DFT results

1. ordered CsSnI0.5Br0.5Cl2 in P4/mmm, #123, 2 + 2 superlattice: RPBE (remark: doubtful: it includes the strain energy of another functional's geometry) ΔE_f -1.56 eV/atom
2. CoIrNi2Cu4 in Pc, #7, 2 + 2 superlattice: GGA-PBE atomic volume 12.0 Å^3/atom